{"formula": "ordered Ta0.5Nb0.5Mo6", "sg": "R-3", "case": "biaxially strained by +1.5% in the (0001) plane", "xc": "DFT (PBEsol)", "DOS within ~0.4 eV of EF [states/eV per atom]": 0.564, "strain energy per atom [meV per atom]": 8.939, "mean in-plane stress σ∥ (positive = tensile) [GPa]": 5.954}
{"formula": "Be1 Cd3 Mg2 Te6", "sg": "P3m1", "case": "biaxially strained by -0.5% in the (0001) plane", "xc": "r2SCANh", "theoretical band gap [eV]": 2.13}
{"formula": "uranium borocarbide (UBC)", "sg": "Cmcm", "case": "biaxially strained by +0.8% in the (001) plane", "xc": "DFT (PBEsol)", "volume per atom [Å^3/atom]": 11.6}
{"formula": "Bi1 Cs1 K1 La1 Te4", "sg": "P2/m", "xc": "r2SCAN meta-GGA", "volume per atom [Å^3/atom]": 41.2}